{"formula": "inverse Heusler CoFe₂Si", "case": "substitutional Ni on the Co site, 1 in 8", "xc": "r²SCAN", "substitution energy [eV]": -0.14}
{"formula": "Mo₃Ni intermetallic", "sg": "Pm3̄n, no. 223", "case": "substitutional Ta on the Mo site, 1 in 24", "xc": "mBEEF", "remark": "doubtful: it includes the strain energy of another functional's geometry", "substitution energy [eV]": -0.22}
{"formula": "scandium copper zirconium selenide ScCuZrSe₄", "sg": "Imma, no. 74", "case": "substitutional Ti on the Sc site, 1 in 4", "xc": "r²SCAN+D3(BJ)-ATM", "substitution energy [eV]": 1.61}
{"formula": "CoFe₄B₂Si", "sg": "Fmmm, no. 69", "case": "substitutional P on the B site, 1 in 8", "xc": "PBEsol", "remark": "doubtful: it relaxed to a cell whose proportions differ from the given one's by over 8%", "substitution energy [eV]": 0.07}
{"formula": "zirconium phosphide Zr₇P₄", "sg": "P1̄, no. 2", "case": "substitutional S on the P site (site 4 of 4), 1 in 16", "xc": "PBEsol", "substitution energy [eV]": -0.13}
{"formula": "RhAl₃ intermetallic", "sg": "P6₃/mmc, no. 194", "case": "substitutional Ni on the Al site (3-fold site), 1 in 24", "xc": "PBEsol", "remark": "doubtful", "substitution energy [eV]": 0.07}
{"formula": "ordered PdGe₀.₅Si₀.₅", "sg": "P4mm, no. 99", "case": "substitutional Pt on the Pd site (10-fold site), 1 in 16", "xc": "AM05", "remark": "doubtful: it includes the strain energy of another functional's geometry", "substitution energy [eV]": -0.01}
{"formula": "Hf3Si2", "sg": "P4/mbm", "case": "Mo substituting for Si, 1 in 12", "xc": "mBEEF", "remark": "doubtful: it includes the strain energy of another functional's geometry", "substitution energy [eV]": 3.21}
{"formula": "MgTi₅Ni₆ intermetallic", "sg": "C2/m, no. 12", "case": "substitutional Ag on the Ti site (site 2 of 3), 1 in 10", "xc": "HSE06", "substitution energy [eV]": 0.42}
{"formula": "ordered Sc₀.₅Al₀.₅N", "sg": "P3m1, no. 156", "case": "substitutional In on the Al site (site 1 of 2), 1 in 8", "xc": "LDA", "remark": "doubtful: it includes the strain energy of another functional's geometry", "substitution energy [eV]": 3.00}
{"formula": "WZnAl₂ intermetallic", "sg": "I4̄m2, no. 119", "case": "substitutional Mo on the W site, 1 in 9", "xc": "PBEsol", "substitution energy [eV]": -0.69}
{"formula": "ordered GaP₀.₅Sb₀.₅", "sg": "P1, no. 1", "case": "substitutional In on the Ga site (site 4 of 6), 1 in 12", "xc": "r²SCAN+D3(BJ)", "remark": "doubtful: it includes the strain energy of another functional's geometry", "substitution energy [eV]": 0.30}
{"formula": "Zn₂Hg₂SeTe₃", "sg": "P4̄m2, no. 115", "case": "substitutional Cl on the Te site (next to 2 Hg and 2 Zn), 1 in 12", "xc": "r²SCAN", "substitution energy [eV]": -0.01}
{"formula": "ruthenium iridium silicide RuIr₃Si₂", "sg": "Pmc2₁, no. 26", "case": "substitutional Pt on the Ir site (next to 6 Ir, 2 Ru and 5 Si), 1 in 12", "xc": "PBEsol", "substitution energy [eV]": -0.10}
{"formula": "Ba2ZnAl7", "sg": "P-4m2", "case": "Sr substituting for Ba, 1 in 8", "xc": "HSE06", "remark": "doubtful: it includes the strain energy of another functional's geometry", "substitution energy [eV]": 0.12}
{"formula": "potassium zinc oxide K₂Zn₃O₄", "sg": "C2/c, no. 15", "case": "substitutional F on the O site (site 1 of 2), 1 in 16", "xc": "LDA", "remark": "doubtful: it includes the strain energy of another functional's geometry", "substitution energy [eV]": 0.36}